Simulation summary

| compound | case | method | remark | magnitude of the doping-induced change in the vacuum-level step [eV] |
|---|---|---|---|---|
| unsupported 6-cation-layer ZrO2 (-111) slab cleaved from the monoclinic P21/c phase | both faces carrying 2 H2O each, Sr-doped (1 Sr for Zr, 1 V_O) per 44 Å² cell, dopants in the middle of the film | LDA on r²SCAN+rVV10 geometries | not checked against measurements; sensitive to the arrangement of H | 0.05 |
| unsupported 6-cation-layer HfO2 (-111) slab cleaved from the monoclinic P21/c phase | both faces carrying 2 H2O each, La-doped (2 La for Hf, 1 V_O) per 44 Å² cell, dopants in the middle of the film | r²SCAN on r²SCAN+rVV10 geometries | not checked against measurements; sensitive to the arrangement of H | 0.32 |